Calculated properties

Formula  Theory  Remark  Result
intralayer interstitial W in free-standing monolayer WS2 (2H phase)  HSE06 hybrid DFT  a further charge may be stable  stable charge state at midgap Fermi level 0.00 e; maximum stable defect charge q_max 1 e; most negative thermodynamically stable charge 0.00 e
intralayer interstitial Ni in free-standing monolayer WSe2 (2H phase)  rev-vdW-DF2  -  stable charge state at midgap Fermi level 0.00 e